We ran GGA-PBEsol on the (110) surface plane of Zr₂TiNbN₄ [P4mm] (4.4 Å film) and found that its γ_surf is 1.49 J m-2.
We ran PET-OMat-S (machine-learned potential) on the (001) surface plane of SrTlO₂Br [P2₁/m] (16.4 Å film) and found that its γ_surf is 0.42 J m-2.
When the (110) surface plane of Sc₅RhGa₄ [P4/mmm] (9.3 Å film) is calculated with r²SCAN+SOC (remark: doubtful: it includes the strain energy of another functional's geometry), the γ_surf is 1.33 J m-2.
We ran GGA-PBEsol on the (110) surface plane of Ta₄Rh₅In [P4/mmm] (8.1 Å film) and found that its γ_surf is 2.55 J m-2.
When the (100) surface plane of TiIn₂ [Cmmm] (6.3 Å film) is calculated with r²SCAN+SOC (remark: doubtful: it includes the strain energy of another functional's geometry), the γ_surf is 1.06 J m-2.
We ran r²SCAN on the (110) surface plane of RhNiCuGa [F4̄3m] (4.1 Å film) and found that its γ_surf is 1.85 J m-2.
When the (110) surface plane of Ta₈Ni [I4/mmm] (13.5 Å film) is calculated with optB88-vdW (remark: doubtful: it includes the strain energy of another functional's geometry), the γ_surf is 2.81 J m-2.
We ran PET-MAD-S 1.6 (machine-learned potential) on the (100) surface plane of TiNbSb [I4mm] (5.3 Å film) and found that its γ_surf is 1.86 J m-2.
We ran WC on the (100) surface plane of VO [P4/nmm] (9.8 Å film) (remark: doubtful: it includes the strain energy of another functional's geometry) and found that its γ_surf is 1.09 J m-2.
We ran GGA-PBEsol on the (001) surface plane of CoNi₂Se₄ [C2/m] (5.3 Å film) and found that its γ_surf is 0.82 J m-2.
We ran HSE on the (100) surface plane of BaSr₂O₃ [Immm] (5.5 Å film) and found that its γ_surf is 1.25 J m-2.
We ran r²SCAN on the (110) surface plane of Ti₄TaAl₅ [P4/mmm] (7.9 Å film) and found that its γ_surf is 1.88 J m-2.